Computed values

crystal, case, theory, remark, result
Ru on Si's site in a stack of amorphous SiO2 between Ru(0001) electrodes with 1.1 more O per nm², "2.1 Å from the electrode's outer plane at interface 1, at a site bonded to 4 O, 10.5×10¹³ per cm²", LAK, one site in one model; includes another atom's leaving its site; only its sign was checked against measurements, "ΔΦB,n (> 0 when the effective work function increases) 0.77 eV"
2H-AlN, "point defect Cr(i), minimum-energy geometry along the jump path", r2SCAN, a rival form or path lies close; not checked against measurements, "V_rel (q = +3, EF = VBM) 10.9 Å³; relaxation volume in charge state +3 with the Fermi level at the conduction band minimum 31.2 Å³"